Calculated properties

Ge₃Sb₂Se₃Te₃ (space group #160) by SCAN+rVV10 (remark: doubtful: it includes the strain energy of another functional's geometry) → enthalpy of formation -0.1 eV/atom
NaLuTe₂ (space group #156), P3m1 order with 38% unlike pairs by hybrid DFT (HSE06) → calculated band gap 0.0 eV
Ba₄SnF₁₀ (space group #87) by DFT (r2SCAN) (remark: doubtful) → hole conductivity effective mass (directional harmonic mean) 5.553 m_e
Hf2TiSiO8 (space group Cmm2), -2% biaxial strain in the (001) plane by DFT-PBEsol → calculated smallest direct gap 2.171 eV